DFT results

BaMnTaO5 (space group C2/m) by r2SCAN+U → theoretical lowest direct bandgap 1.59 eV
Cu₄OI₂ (space group Cmme, no. 67) by r2SCAN+rVV10 → mean atomic volume 21.0 Å3/atom